Calculations on a 4-atom Sb cluster on β-Si3N4(10-10) with 4.5 NH2 and 4.5 NH per nm² (unreacted with the surface) with HSE06+D3(BJ)//r2SCAN+rVV10 (remark: the same calculation in r2SCAN+rVV10 missed its lab check) yield an energy of the heaped or upright form less the flat-lying form of -1.05 eV.

Calculations on a 6-atom Zn cluster on Si(111), with one CH3 on each top Si atom (unreacted with the surface) with DFT (PBEsol) (remark: the same calculation in r2SCAN+rVV10 missed its lab check; may include a change of the surface itself; a larger cell may hold a lower, longer shape) yield an energy of the heaped or upright form less the flat-lying form of -0.29 eV.